Calculated properties

Q: What does r2SCAN + harmonic transition-state theory give for chlorine hopping between interstitial positions in orthorhombic RhSi (Pnma) (Cl on the Si site with that Si atom displaced, slowest direction, along [100]) (remark: not checked against measurements; the small cell strains the saddle, raising its energy; the barrier for three-dimensional diffusion is at rougher settings; one hop wasn't confirmed by a DFT saddle, so a barrier may be higher; most of the impurity would be trapped at vacancies, so a measured diffusivity would be lower)?
A: The log₁₀ D (D in m²/s) at 100 °C is -27.2, the log₁₀ D (D in m²/s) at 400 °C is -18.1, the log₁₀ D (D in m²/s) at 800 °C is -13.9, the activation energy for diffusion from the Arrhenius slope at 400 °C is 1.51 eV and the common logarithm of the diffusion frequency factor D₀ in m²/s at 400 °C is -6.8.

Q: What does r2SCAN + harmonic transition-state theory give for sulfur hopping between interstitial positions in tetragonal Al3Ti (I4/mmm) ([001] direction, where diffusivity is lowest) (remark: not checked against measurements; one saddle of the network is mostly a move of host atoms, with an assumed prefactor; most of the impurity would be trapped at vacancies, so a measured diffusivity would be lower)?
A: The log₁₀ D (D in m²/s) at 100 °C is -18.9, the log₁₀ D (D in m²/s) at 400 °C is -12.6, the log₁₀ D (D in m²/s) at 800 °C is -9.6, the activation energy for diffusion from the Arrhenius slope at 400 °C is 1.06 eV and the common logarithm of the diffusion frequency factor D₀ in m²/s at 400 °C is -4.6.

Q: What does PBEsol + harmonic transition-state theory on rescaled r2SCAN geometries and vibrations give for N migration by the interstitial mechanism in CoSi (P213) (remark: not checked against measurements)?
A: The log₁₀ D (D in m²/s) at 100 °C is -18.2, the log₁₀ D (D in m²/s) at 400 °C is -13.1, the log₁₀ D (D in m²/s) at 800 °C is -10.8, the activation energy for diffusion from the Arrhenius slope at 400 °C is 0.85 eV and the common logarithm of the diffusion frequency factor D₀ in m²/s at 400 °C is -6.8.

Task: estimate the RPBE + harmonic transition-state theory on rescaled r2SCAN geometries and vibrations result for an excess argon atom in a-WSi2 (averaged over the simulated samples, no tunneling contribution) (remark: not checked against measurements; a site's energy may be too low, if the glass itself settled; a cell of the glass isn't fully settled; the settled glass's own saddles weren't calculated, which makes the barrier unsure; a most stable site has a host atom moved to another place, and a lower one may have been missed; the chain of hops may not join up in DFT; mostly host atoms move at a saddle, so the prefactor is poor; for H in metallic glasses such barriers are mostly above the measured ones; a learned potential made the glass; may be off by several orders of magnitude).
Answer: log₁₀(D/m² s⁻¹) at 25 °C -80.9, log₁₀(D/m² s⁻¹) at 100 °C -66.0 and log₁₀(D/m² s⁻¹) at 400 °C -39.6

Q: What does r2SCAN + harmonic transition-state theory give for oxygen hopping between interstitial positions in hexagonal B2Zr (P6/mmm) (direction of maximum diffusivity, which lies in the (001) plane) (remark: not checked against measurements)?
A: The log₁₀ D (D in m²/s) at 100 °C is -21.3, the log₁₀ D (D in m²/s) at 400 °C is -14.9, the log₁₀ D (D in m²/s) at 800 °C is -11.9, the activation energy for diffusion from the Arrhenius slope at 400 °C is 1.06 eV and the common logarithm of the diffusion frequency factor D₀ in m²/s at 400 °C is -7.0.

Task: estimate the r2SCAN + harmonic transition-state theory result for bromine hopping between interstitial positions in orthorhombic Si2Ti (Cmcm) (Br on the Si site with that atom kicked out in the ground state, along the fastest diffusion direction, [001]) (remark: not checked against measurements; the lowest interstitial has a host atom off its site, which may take a high barrier to reach; the small cell strains the saddle, raising its energy; the barrier for three-dimensional diffusion is at rougher settings; one hop wasn't confirmed by a DFT saddle, so a barrier may be higher; a lower path may have been missed; most of the impurity would be trapped at vacancies, so a measured diffusivity would be lower; reaching this path from the most stable site may cost more).
Answer: log₁₀ D (D in m²/s) at 100 °C -28.0, log₁₀ D (D in m²/s) at 400 °C -18.6, log₁₀ D (D in m²/s) at 800 °C -14.1, activation energy for diffusion from the Arrhenius slope at 400 °C 1.59 eV and common logarithm of the diffusion frequency factor D₀ in m²/s at 400 °C -6.7

Q: What does r2SCAN+rVV10 + harmonic transition-state theory on rescaled r2SCAN geometries and vibrations give for sulfur hopping between interstitial positions in orthorhombic Ni2Si (Pnma) (in the direction of most rapid transport, [010]) (remark: not checked against measurements; the small cell strains the interstitial, raising its energy; the small cell strains the saddle, raising its energy; an unconverged hop may be higher; most of the impurity would be trapped at vacancies, so a measured diffusivity would be lower)?
A: The log₁₀ D (D in m²/s) at 100 °C is -8.9, the log₁₀ D (D in m²/s) at 400 °C is -8.0, the log₁₀ D (D in m²/s) at 800 °C is -7.7, the activation energy for diffusion from the Arrhenius slope at 400 °C is 0.13 eV and the common logarithm of the diffusion frequency factor D₀ in m²/s at 400 °C is -7.0.

Q: What does r2SCAN + harmonic transition-state theory give for phosphorus hopping between interstitial positions in hexagonal AlCTi2 (P6_3/mmc) (direction of maximum diffusivity, which lies in the (001) plane) (remark: not checked against measurements; most of the impurity would be trapped at vacancies, so a measured diffusivity would be lower)?
A: The log₁₀ D (D in m²/s) at 100 °C is -12.0, the log₁₀ D (D in m²/s) at 400 °C is -9.4, the log₁₀ D (D in m²/s) at 800 °C is -8.2, the activation energy for diffusion from the Arrhenius slope at 400 °C is 0.43 eV and the common logarithm of the diffusion frequency factor D₀ in m²/s at 400 °C is -6.2.

Task: estimate the RPBE + harmonic transition-state theory on rescaled r2SCAN geometries and vibrations result for N migration by the interstitial mechanism in Os (P63/mmc) (in the fastest direction, along [001]) (remark: the same calculation in r2SCAN missed its lab check on diffusivities; reaching this path from the most stable site may cost more).
Answer: log₁₀ D (D in m²/s) at 100 °C -21.2, log₁₀ D (D in m²/s) at 400 °C -14.6, log₁₀ D (D in m²/s) at 800 °C -11.5, activation energy for diffusion from the Arrhenius slope at 400 °C 1.10 eV and common logarithm of the diffusion frequency factor D₀ in m²/s at 400 °C -6.4

Task: estimate the r2SCAN+rVV10 + harmonic transition-state theory on rescaled r2SCAN geometries and vibrations result for bromine hopping between interstitial positions in hexagonal CW (P-6m2) (direction of highest diffusivity, parallel to the (001) plane, at equilibrium Br replaces one C and pushes it off its site) (remark: not checked against measurements; the small cell strains the interstitial, raising its energy; the small cell strains the saddle, raising its energy; one saddle of the network is mostly a move of host atoms, with an assumed prefactor; a lower path may have been missed; most of the impurity would be trapped at vacancies, so a measured diffusivity would be lower).
Answer: log₁₀ D (D in m²/s) at 100 °C -93.8, log₁₀ D (D in m²/s) at 400 °C -55.1, log₁₀ D (D in m²/s) at 800 °C -37.2, activation energy for diffusion from the Arrhenius slope at 400 °C 6.43 eV and common logarithm of the diffusion frequency factor D₀ in m²/s at 400 °C -7.0

Q: What does PBEsol + harmonic transition-state theory on rescaled RPBE geometries and vibrations give for phosphorus hopping between interstitial positions in hexagonal Co (P6_3/mmc) (ferromagnetic, D along [001], the slowest direction) (remark: not checked against measurements; most of the impurity would be trapped at vacancies, so a measured diffusivity would be lower)?
A: The log₁₀ D (D in m²/s) at 100 °C is -16.5, the log₁₀ D (D in m²/s) at 400 °C is -12.1, the log₁₀ D (D in m²/s) at 800 °C is -10.0, the activation energy for diffusion from the Arrhenius slope at 400 °C is 0.74 eV and the common logarithm of the diffusion frequency factor D₀ in m²/s at 400 °C is -6.5.

Q: What does PBEsol + harmonic transition-state theory on rescaled r2SCAN geometries and vibrations give for carbon hopping between interstitial positions in tetragonal O2Ru (P4_2/mnm) (slowest axis, ∥ (001) plane) (remark: not checked against measurements; run without spin, though r2SCAN would give the crystal moments; one hop wasn't confirmed by a DFT saddle, so a barrier may be higher; most of the impurity would be trapped at vacancies, so a measured diffusivity would be lower)?
A: The log₁₀ D (D in m²/s) at 100 °C is -22.5, the log₁₀ D (D in m²/s) at 400 °C is -15.4, the log₁₀ D (D in m²/s) at 800 °C is -12.2, the activation energy for diffusion from the Arrhenius slope at 400 °C is 1.17 eV and the common logarithm of the diffusion frequency factor D₀ in m²/s at 400 °C is -6.7.